LDA gives PbSn (No. 166) (biaxial ε∥ = -1.5%, (10-10) plane) (remark: without LO-TO splitting) an ω_max(Γ) of 100 cm^-1.